Simulation summary

When zinc-blende ZnSe (+4.5% uniaxial strain along [110], other dimensions held) is calculated with Stillinger-Weber (force field), the E_strain is 15.66 meV atom⁻¹ and the axial stress under uniaxial loading (tensile positive) is 4.979 GPa.
We ran r2SCAN on MgZnCuInS₄ in I4̄, tetragonal (+6.75% shear strain between [001] and [110]) (remark: doubtful) and found that its low-frequency dielectric constant is 8.8.
We ran PET-MAD-S 1.6 (machine-learned potential) on Y₂ScPt₆Pd₃ in C2/m, monoclinic (+1.5% biaxial strain in the (010) plane) and found that its lowest q = 0 optical phonon frequency ν_opt (minus sign if imaginary) is 59.64 cm-1.
We ran r2SCAN on Ta₂GeC in R3m, rhombohedral and found that its volume per atom is 14.1 Å³/atom.
We ran r2SCAN+D3(BJ)-ATM on SrSnSb2O8 in C2/m and found that its electron effective mass m* is 0.36 m0.
When HfSiGe₂O₈ in Pmmm, orthorhombic is calculated with r2SCAN, the mh* (harmonic average over directions) is 1.832 m0.
We ran r2SCAN+D3(BJ) on RbNa2TaSe4 in I-42m and found that its computed direct band gap is 2.366 eV.
We ran PBEsol on VRh₂Ni in P4/mmm, tetragonal and found that its lowest q = 0 optical phonon frequency ν_opt (minus sign if imaginary) is 135.5 cm-1.
When Si2CGe in P3m1 (+1.6% biaxial strain in the (0001) plane) is calculated with HSEsol+SOC, the computed energy band gap is 0.00 eV.
When Cu₅Sn in C2/m, monoclinic is calculated with HSE06, the volume per atom is 13.6 Å³/atom.
When CdHgS₂ in P3m1, trigonal (4 + 4 superlattice) is calculated with PBEsol, the mean κ_lat (T = 300 K) is 2.253 W/(m K), the in-plane (⊥ c) lattice thermal conductivity at 300 K is 2.569 W/(m K) and the mean phonon thermal conductivity κph at 300 K, excluding phonon-isotope scattering is 2.301 W/(m K).
We ran AM05 on Sc3ZnIn3Si2 in P-62m and found that its formation energy is -0.42 eV per atom.
We ran HSE12 on CuNi₃In₄ in Im3̄m, cubic and found that its volume per atom is 15.4 Å³/atom.
We ran OFR2 on Mg₂Pd₃Sb in P3̄m1, trigonal and found that its volume per atom is 16.3 Å³/atom.
When Cd₂MgSTe₂ in P3m1, trigonal is calculated with HISS, the computed direct band gap is 1.648 eV.
When SnIn₄Te₇ in P3̄m1, trigonal (on the lattice of SnSb4Te7) is calculated with r2SCAN+rVV10, the DOS within ~0.4 eV of EF is 0.295 states/eV per atom.
We ran rev-vdW-DF2 on AlPS₄ in I4̄, tetragonal and found that its computed direct band gap is 2.511 eV.
We ran HISS on HgBe₃S₂Te₂ in Cm, monoclinic and found that its volume per atom is 21.6 Å³/atom.
When Rb₂Cd₂SnTe₄ in C2/m, monoclinic is calculated with r2SCAN (remark: doubtful), the mh* (harmonic average over directions) is 0.719 m0.
When TaNiGe in Pnma, orthorhombic is calculated with PBEsol+DMFT, the long-time d-shell moment in the paramagnet (maximum over sites) is 0.035 Bohr magnetons, the maximum equal-time d-shell moment is 0.996 Bohr magnetons and the mass enhancement factor is 1.119.
When Th₄N₄BrCl₃ in I4mm, tetragonal is calculated with PET-MAD-S 1.6 (machine-learned potential), the speed of sound (shear waves, polycrystal) is 2.277 km s⁻¹ and the Debye characteristic temperature from elastic data is 277.0 K.
We ran HISS on TiCoAl in I4mm, tetragonal (-1% uniaxial strain along [001]) and found that its DOS within ~0.2 eV of EF is 0.528 states/eV per atom and its mean magnitude of the group velocity on the Fermi surface is 3.294 10⁵ m/s.
When Rb₂PoI₆ in I4/m, tetragonal is calculated with optB88-vdW, the computed energy band gap is 1.69 eV.
We ran r2SCAN+D3(BJ) on Zr₂Sn₂PtS₁₀ in P3̄m1, trigonal (at 1 GPa) (remark: without LO-TO splitting) and found that its top zone-centre optical mode is 372 cm-1.